Compound & Space group & Case & Method & Remark & Result \\
\hline
Pt$_{2}$Mo$_{5}$Nb & P$\bar{4}$m2, no. 115 & - & HSE06 & - & density of states within about 0.4 eV of the Fermi level 0.719 states/eV per atom \\
IrNb$_{2}$Si$_{2}$(100) slab & P4/mbm, no. 127 & film thickness 6.1 Å & HSE06 & doubtful: it includes the strain energy of another functional's geometry & surface energy 2.52 J/m2 \\
Al$_{5}$P$_{2}$Sb$_{3}$(100) slab & Imm2, no. 44 & film thickness 6.2 Å & HSE06 & - & surface energy 0.73 J/m2 \\
Cd$_{4}$MgS$_{3}$Se$_{2}$ & R3m, no. 160 & - & PBEsol & - & elastic Debye temperature 213.7 K \\
InBiTe$_{3}$ & P2$_{1}$/m, no. 11 & 2D form, layer count 1 & PBEsol+D3 & - & electron affinity 4.68 eV \\
Pd$_{8}$Pt$_{2}$Rh(001) slab & C2/m, no. 12 & film thickness 11.8 Å & HSE06 & doubtful: it includes the strain energy of another functional's geometry & surface energy 1.85 J/m2 \\
Zr$_{3}$GeO$_{8}$ & I$\bar{4}$2m, no. 121 & Ti$_\text{Ge}$, sublattice concentration 1/4 & PBEsol+DMFT & - & largest lasting moment of a d shell in the paramagnet 0.000 μB; largest instantaneous moment of a d shell 1.186 μB \\
Cu$_{4}$Co & R$\bar{3}$m, no. 166 & - & PBEsol & - & elastic constant C13 107.8 GPa; elastic constant C33 311.9 GPa; elastic constant C44 58.05 GPa; largest spin moment on one atom 1.553 μB; Poisson's ratio (Hill average) 0.332; longitudinal speed of sound in a polycrystal 5.391 km/s \\